Simulation summary

ordered ZnSe0.125Te0.875 [P-4m2] | Stillinger-Weber (force field) | elastic constant C44: 25.41 GPa | Poisson's ratio (Hill average): 0.326 | longitudinal speed of sound in a polycrystal: 3.957 km/s | transverse speed of sound in a polycrystal: 2.012 km/s | elastic Debye temperature: 222.1 K
NaInI4 [I-4] | GGA-PBEsol | elastic constant C44: 1.13 GPa
CdGaAsS [R3m] | PET-OMAD-S (machine-learned potential) | elastic constant C44: 22.31 GPa | Poisson's ratio (Hill average): 0.312 | longitudinal speed of sound in a polycrystal: 4.335 km/s | transverse speed of sound in a polycrystal: 2.265 km/s | elastic Debye temperature: 262.9 K
LaNiAs [I41md] | SevenNet-0 (machine-learned potential) | elastic constant C44: 28.61 GPa | Poisson's ratio (Hill average): 0.362 | longitudinal speed of sound in a polycrystal: 4.364 km/s | transverse speed of sound in a polycrystal: 2.027 km/s | elastic Debye temperature: 246.8 K
ordered Al0.5Ga0.5As0.5Sb0.5 [R3m] | PET-OMAD-S (machine-learned potential) | elastic constant C44: 28.83 GPa | Poisson's ratio (Hill average): 0.261 | Vickers hardness (empirical estimate): 4.679 GPa | longitudinal speed of sound in a polycrystal: 4.515 km/s | transverse speed of sound in a polycrystal: 2.568 km/s | elastic Debye temperature: 287.2 K
Sr2MgAu [R3m] | PET-OMat-S (machine-learned potential) | elastic constant C44: 9.33 GPa | Poisson's ratio (Hill average): 0.310 | longitudinal speed of sound in a polycrystal: 2.547 km/s | transverse speed of sound in a polycrystal: 1.337 km/s | elastic Debye temperature: 132.9 K
Cd2HgZn3Te6 [P3m1] | MACE-MPA-0+D3(BJ) (machine-learned potential) | elastic constant C44: 11.76 GPa | Poisson's ratio (Hill average): 0.355 | longitudinal speed of sound in a polycrystal: 3.272 km/s | transverse speed of sound in a polycrystal: 1.549 km/s | elastic Debye temperature: 163.8 K
MgBePb2As4 [I-4] | GGA-PBEsol | elastic constant C44: 31.16 GPa | Poisson's ratio (Hill average): 0.307 | longitudinal speed of sound in a polycrystal: 3.716 km/s | transverse speed of sound in a polycrystal: 1.962 km/s | elastic Debye temperature: 221.0 K
Au2AgIn2Sn [P-4m2] | PET-OMAD-S (machine-learned potential) | elastic constant C44: 3.85 GPa | Poisson's ratio (Hill average): 0.452 | longitudinal speed of sound in a polycrystal: 2.835 km/s | transverse speed of sound in a polycrystal: 0.835 km/s | elastic Debye temperature: 100.3 K
LiGeSb [P63mc] | MACE-MPA-0 (machine-learned potential) | elastic constant C44: 7.37 GPa | Poisson's ratio (Hill average): 0.332 | longitudinal speed of sound in a polycrystal: 3.091 km/s | transverse speed of sound in a polycrystal: 1.549 km/s | elastic Debye temperature: 178.6 K
Ga6Se5S [P3m1] | PET-OMAD-S+D3(BJ) (machine-learned potential) | elastic constant C44: 14.73 GPa | Poisson's ratio (Hill average): 0.251
Pb2Ag2SeTeF2 [P4mm] | PET-MAD-S 1.6 (machine-learned potential) | elastic constant C44: 10.09 GPa | Poisson's ratio (Hill average): 0.379 | longitudinal speed of sound in a polycrystal: 2.972 km/s | transverse speed of sound in a polycrystal: 1.312 km/s | elastic Debye temperature: 158.4 K